Q: What does DFT-PBEsol give for CdPbSTe (space group P3m1, No. 156)?
A: The lowest optical phonon at the zone centre (negative if imaginary) is 12.46 cm⁻¹.

Task: estimate the Stillinger-Weber (force field) result for ordered CdS0.5Se0.5 (space group P-4m2, No. 115).
Answer: lowest optical phonon at the zone centre (negative if imaginary) 73.72 cm⁻¹

Q: What does DFT-PBEsol give for Au5PSi (space group P4/mmm, No. 123)?
A: The lowest optical phonon at the zone centre (negative if imaginary) is 33.20 cm⁻¹.

Task: estimate the MACE-MPA-0 (machine-learned potential) result for NiPt7 (space group Fm-3m, No. 225) (+2% biaxial strain parallel to (001), zero out-of-plane strain).
Answer: lowest optical phonon at the zone centre (negative if imaginary) 61.74 cm⁻¹